{"formula": "w-Zn0.67Mg0.33O:Ca with Ca at 16.7% of cation sites", "case": "stress-free, Zn24Mg16Ca8O48 SQS supercell, one configuration", "xc": "r2SCAN+rVV10", "remark": "not checked against measurements", "longitudinal acoustic velocity along c (open circuit) [km s⁻¹]": 6.45}
{"formula": "wurtzite CdS (P63mc) with I on 6.25% of the S sites (1.2×10²¹ cm⁻³)", "case": "periodic array of neutral dopants, at the undoped r2SCAN+rVV10 lattice, no spin-orbit coupling", "xc": "TASK on r2SCAN geometries", "remark": "the same calculation in HSE06 missed its lab check", "band-filling shift of the absorption edge for as many electrons in the rigid bands of the dopant-free host [eV]": 1.312, "Drude effective mass of the dopant-free host with as many conduction electrons, modelled with rigid bands [m₀]": 0.530, "unscreened plasma energy of the undoped host in the rigid-band approximation at the same electron concentration [eV]": 1.80}
{"formula": "tetragonal TiSrO3", "case": "Ni on the Ti site (Ni_Ti), charge -2, spin 1, about C4h symmetry, nucleus: O with 1 Ti at 1.82 Å, 1 Ni at 2.04 Å and 4 Sr at 2.70 to 2.76 Å, 2.04 Å from the atom with the most spin, mean of 6 alike", "xc": "r2SCAN on HSE06 geometries", "remark": "some of the distortion may be the host's own; in a test radical the isotropic part was over 25% off the all-electron value", "¹⁷O Fermi contact term [MHz]": -26.4, "electron–nuclear dipolar coupling constant T for ¹⁷O (A∥ = A_iso + 2T) [MHz]": -4.39}
{"formula": "adsorbate-free InAs(110)", "case": "etch step HCl(g) → Cl (on 1 In) + H (on 1 As) (HCl splitting its H-Cl bond, starting over In and As), cell area 1.57 nm²", "xc": "r2SCAN+rVV10", "remark": "not checked against measurements", "adsorption energy E_ads before reaction (negative = exothermic) [eV]": -0.57, "reaction energy ΔE_r (product relative to isolated reactants) [eV]": -1.03, "energy of the same dissociation relative to the separated reactants, product in its lowest-energy structure found even if bonded otherwise than in the equation [eV]": -1.21}
{"formula": "Be-substituted polar orthorhombic ZrO2 with Be on 3.12% of cation sites and 1.56% of the O sites vacant to compensate it", "case": "(111) film, 0% biaxial strain, Zr31BeO63 SQS cell, homogeneous polarization switching via Pbcm with O crossing the cation planes", "xc": "r2SCAN+rVV10", "remark": "this method missed its lab check; real films switch at far lower fields", "intrinsic coercive field for forward switching, from the steepest slope of the energy path [MV/cm]": 23.3, "backward intrinsic coercive field (maximum-slope estimate from the switching path) [MV/cm]": 13.3}
{"formula": "bare CoSi2(111), ending in a Si-Co-Si trilayer", "case": "ordered monolayer of the carboxylic acid C11H5F17O2 (R-COOH → RCOO* + ½ H2, R = 1H,1H,2H,2H-perfluorodecyl), 2.34 × 10¹⁴ molecules/cm², 2 per cell", "xc": "rev-vdW-DF2", "remark": "this kind of calculation missed its lab check", "z_max(molecules) − z_max(uncoated surface), excluding H atoms [angstrom]": 10.9}
{"formula": "interstitial C near the interface of SiO2 on the polar faces of 4H-SiC (model 3)", "case": "4.8 Å into the amorphous SiO2 from interface 1, the Si face, (0001), of 4H-SiC against SiO2, bonded to 1 O + 1 Si at charge +2, bonded to 1 O + 2 Si at charge -2", "xc": "HSE06 hybrid DFT", "remark": "one site in one model; its depth differs with its charge; this method missed its lab check", "C-13 A_iso for the atom with the most unpaired spin in the -1 charge state [MHz]": 43.0}
{"formula": "trigonal Al3Cu2", "sg": "#164", "case": "isolated 0.82 nm thick (11-20) slab, 4 atomic layers thick, [0001] transport at 300 K, states projected onto atom-centered spheres", "xc": "r2SCAN meta-GGA", "ballistic conductance projected onto layer 1 from the top (Al + Cu), normalized to the total [%]": 25.7, "ballistic conductance projected onto layer 2 from the top (Al + Cu), normalized to the total [%]": 24.3}